Calculations on orthorhombic PdLaBaS$_3$ [Cmcm] with r²SCAN+rVV10 yield a mean atoms-in-molecules (AIM) charge on Ba of 1.47 e, a mean atoms-in-molecules (AIM) charge on La of 1.85 e, a mean atoms-in-molecules (AIM) charge on Pd of 0.03 e and a mean atoms-in-molecules (AIM) charge on S of -1.12 e.
With r²SCAN+rVV10, we obtain for rhombohedral Y$_2$SbTe [R$\bar{3}$m] a d$_{NN}$(Y–Sb) of 3.04 Å and a d$_{NN}$(Y–Te) of 3.13 Å.
Calculations on K2ZnNp3O12 [C2/m] with HSE06 yield a calculated bandgap energy of 2.8 eV.
With r²SCAN+rVV10, we obtain for orthorhombic Bi$_2$PtY$_5$ [Pnma] a d$_{NN}$(Y–Pt) of 2.82 Å and a d$_{NN}$(Y–Bi) of 3.16 Å.
Calculations on orthorhombic Sn$_9$In$_2$Sr$_3$ [Immm] with r2SCAN yield a mean atoms-in-molecules (AIM) basin volume for Sr of 22.2 Å^3, a mean atoms-in-molecules (AIM) basin volume for In of 27.8 Å^3 and a mean atoms-in-molecules (AIM) basin volume for Sn of 33.6 Å^3.
Calculations on monoclinic InY$_6$Ge$_2$Se$_3$ [C2/m] with r²SCAN+rVV10 yield a d$_{NN}$(Y–Se) of 2.86 Å, a d$_{NN}$(Y–Ge) of 2.88 Å and a d$_{NN}$(Y–In) of 3.00 Å.
Calculations on SrCaPd2 [P4/mmm] with r2SCAN yield a ΔE$_f$ of -0.6 eV atom⁻¹.
Calculations on hexagonal RuB [P$\bar{6}$m2] with r2SCAN yield a free-carrier plasma frequency of 5.97 eV, a square root of the mean-square Fermi velocity of 7.37 ×10⁵ m/s, a product of electrical resistivity ρ and carrier mean free path λ of 10.3 ×10⁻¹⁶ Ω m², a lowest Drude plasma frequency of 3.78 eV, a highest plasma frequency ω$_p$ in any direction of 6.81 eV and a product of bulk resistivity and mean free path (ρ$_{0λ}$) along the optimal axis of 8.01 ×10⁻¹⁶ Ω m².
With r2SCAN, we obtain for Y4NiS3 [P2/c] a mean atoms-in-molecules (AIM) basin volume for Y of 15.6 Å^3, a mean atoms-in-molecules (AIM) basin volume for Ni of 28.3 Å^3 and a mean atoms-in-molecules (AIM) basin volume for S of 27.4 Å^3.
With r²SCAN+rVV10, we obtain for rhombohedral HfAg$_3$Y$_3$Te$_8$ [R$\bar{3}$m] a cell volume per atom of 30 Å³ per atom.
With r²SCAN+rVV10, we obtain for monoclinic AgBr$_2$ [C2/m] an ε$_1$ at 633 nm of -2.4 and an Im(ε) at 633 nm of 4.3.
With r²SCAN+rVV10, we obtain for monoclinic C$_{12}$H$_{11}$N$_3$ [P2$_1$] an elastic tensor component C$_{11}$ of 15.1 GPa, an elastic tensor component C$_{12}$ of 12.4 GPa, an elastic tensor component C$_{13}$ of 10.2 GPa, an elastic tensor component C$_{22}$ of 21.3 GPa, an elastic tensor component C$_{23}$ of 11.4 GPa and an elastic tensor component C$_{33}$ of 19.3 GPa.
Calculations on monoclinic IrK$_2$Cs$_2$O$_4$ [C2/m] with r2SCAN yield a mean atoms-in-molecules (AIM) basin volume for Cs of 33.8 Å^3, a mean atoms-in-molecules (AIM) basin volume for K of 20.5 Å^3, a mean atoms-in-molecules (AIM) basin volume for Ir of 21.6 Å^3 and a mean atoms-in-molecules (AIM) basin volume for O of 16.3 Å^3.
With r2SCAN, we obtain for orthorhombic AlYbPO [Pmc2$_1$] a ΔE$_f$ of -2.0 eV atom⁻¹.
Calculations on orthorhombic Cu$_5$Pd$_6$Te [Immm] with r2SCAN yield a mean atoms-in-molecules (AIM) charge on Pd of -0.26 e, a mean atoms-in-molecules (AIM) charge on Cu of 0.24 e and a mean atoms-in-molecules (AIM) charge on Te of 0.34 e.
With r2SCAN, we obtain for cubic ZnAuZrMg [F$\bar{4}$3m] an average imaginary part of the interband relative permittivity (800–2500 nm) of 23.
With r2SCAN, we obtain for hexagonal Al$_3$CrHf$_2$ [P6$_3$/mmc] a free-carrier plasma frequency of 2.98 eV, a square root of the mean-square Fermi velocity of 3.80 ×10⁵ m/s, a product of electrical resistivity ρ and carrier mean free path λ of 22.7 ×10⁻¹⁶ Ω m², a lowest Drude plasma frequency of 2.66 eV, a highest plasma frequency ω$_p$ in any direction of 3.53 eV and a product of bulk resistivity and mean free path (ρ$_{0λ}$) along the optimal axis of 17.5 ×10⁻¹⁶ Ω m².
Calculations on Li2Ba2SbAs [P-6m2] with r²SCAN+rVV10 shifted to the HSE06 gap yield a refractive index at 589 nm (E ⊥ c) of 3.93 and a RI at 589 nm (along c) of 3.64.
Calculations on omega-Al$_7$Cu$_2$Rh with r2SCAN yield a cell volume per atom of 15 Å³ per atom.
With r2SCAN, we obtain for rhombohedral Sc$_8$SiAs$_3$Te$_4$ [R$\bar{3}$m] a Sc 3d PDOS at E$_F$ (states/eV/Sc atom) of 0.72, a Si 3p PDOS at E$_F$ (states/eV/Si atom) of 0.070, an As 4s PDOS at E$_F$ (states/eV/As atom) of 0.003, an As 4p PDOS at E$_F$ (states/eV/As atom) of 0.048, a Te 5s PDOS at E$_F$ (states/eV/Te atom) of 0.003 and a Te 5p PDOS at E$_F$ (states/eV/Te atom) of 0.072.
Calculations on monoclinic EuCs$_2$P$_2$O$_7$ [C2/c] with r²SCAN shifted to the HSE06 gap yield a direct absorption edge (α = 1 μm⁻¹) of 3.76 eV, a calculated E$_{onset}$ − E$_g$ of 0.86 eV, a direct absorption edge (α = 10 μm⁻¹) of 4.47 eV, a direct-transition absorption coefficient α(589 nm) of 0.00 per μm and a limiting efficiency of a 0.5-micrometre-thick solar cell based on the direct absorption spectrum of 1.0 %.
Calculations on orthorhombic BiY$_3$O$_6$ [Cmc2$_1$] with r2SCAN yield an effective mass of electrons of 1.10 m_e.
With r²SCAN+rVV10, we obtain for orthorhombic Au$_2$AgPS$_4$ [I222] a magnitude of C$_Q$(S) of 27.8 MHz and a frequency of the uppermost S NQR line of 14.7 MHz.
Calculations on TaNi6Sn [P4/mmm] with r2SCAN yield an ε$_1$ at 633 nm of -3.5 and an Im(ε) at 633 nm of 27.